DFT (LDA) run on bilayer of GaSe-type GaInSe2 (Se-Ga-In-Se from the bottom) midway between AbbA BccB and AbbA CaaC stacking, sites lettered from the bottom, anions in capitals (remark: not checked against measurements) finished: energy relative to AbbA BccB stacking = 20.05 meV per unit cell, interlayer spacing between the facing atomic planes = 3.125 Å, electrostatic potential step (vacuum above minus below) = -439.2 mV
r2SCAN+rVV10 run on a parallel bilayer of GaS midway between AbbA BccB and AbbA CaaC stacking, at -4% biaxial strain, sites lettered from the bottom, anions in capitals (remark: not checked against measurements) finished: energy relative to AbbA BccB stacking = 10.57 meV per unit cell, interlayer spacing between the facing atomic planes = 3.332 Å
DFT (LDA) run on bilayer of GaSe-type GaInS2 (S-In-Ga-S from the bottom) on GaSe in AbbA CaaC stacking, sites lettered from the bottom, anions in capitals, strained to a common lattice (remark: not checked against measurements) finished: energy relative to AbbA BccB stacking = -2.42 meV per unit cell, interlayer spacing between the facing atomic planes = 2.969 Å, electrostatic potential step (vacuum above minus below) = 293.4 mV, interlayer shear mode of rigid layers = 15.4 cm-1, interlayer breathing mode of rigid layers = 27.4 cm-1
HSE06-D3(BJ) on r2SCAN+rVV10 geometries run on bilayer of GaSe-type Ga2SSe (Se-Ga-Ga-S from the bottom) on GaS midway between AbbA BccB and AbbA CaaC stacking, sites lettered from the bottom, anions in capitals, strained to a common lattice (remark: not checked against measurements; sensitive to the layer spacing, which this method didn't relax) finished: energy relative to AbbA BccB stacking = 17.77 meV per unit cell
r2SCAN+rVV10 run on a parallel bilayer of GaSe-type AlS on GaS in AbbA CaaC stacking, sites lettered from the bottom, anions in capitals, strained to a common lattice (remark: not checked against measurements) finished: energy relative to AbbA BccB stacking = -0.03 meV per unit cell, interlayer spacing between the facing atomic planes = 3.228 Å, electrostatic potential step (vacuum above minus below) = 25.9 mV, interlayer shear mode of rigid layers = 17.9 cm-1, interlayer breathing mode of rigid layers = 34.2 cm-1, electron transfer from the lower layer to the upper = -0.92 ×10¹² cm⁻²